Simulation summary

r²SCAN+rVV10 run on monoclinic ClGaHg2 (P2_1/m) finished: R at λ = 450 nm = 56 %, R at λ = 550 nm = 48 %, R at λ = 633 nm = 43 %, R at λ = 650 nm = 42 %
DFT-r2SCAN run on orthorhombic Fe5V3 (Cmmm) finished: R at λ = 450 nm = 53 %, R at λ = 550 nm = 52 %, R at λ = 633 nm = 51 %, R at λ = 650 nm = 51 %
DFT-r2SCAN run on C15 Mn2U finished: R at λ = 450 nm = 58 %, R at λ = 550 nm = 60 %, R at λ = 633 nm = 64 %, R at λ = 650 nm = 66 %
DFT-r2SCAN run on tetragonal PtRuTa2 (I4/mmm) finished: R at λ = 450 nm = 59 %, R at λ = 550 nm = 55 %, R at λ = 633 nm = 51 %, R at λ = 650 nm = 50 %
DFT-r2SCAN run on IrPt4Zn5 (P4/mmm) finished: R at λ = 450 nm = 51 %, R at λ = 550 nm = 57 %, R at λ = 633 nm = 62 %, R at λ = 650 nm = 63 %
DFT-r2SCAN run on Mg5Rh4Ga2 (P-1) finished: R at λ = 450 nm = 48 %, R at λ = 550 nm = 55 %, R at λ = 633 nm = 56 %, R at λ = 650 nm = 56 %
r²SCAN+rVV10 run on monoclinic Se4SnTi (P2/m) finished: R at λ = 450 nm = 28 %, R at λ = 550 nm = 28 %, R at λ = 633 nm = 37 %, R at λ = 650 nm = 37 %
DFT-r2SCAN run on orthorhombic PPd3Sn2 (Cmc2_1) finished: R at λ = 450 nm = 55 %, R at λ = 550 nm = 57 %, R at λ = 633 nm = 59 %, R at λ = 650 nm = 60 %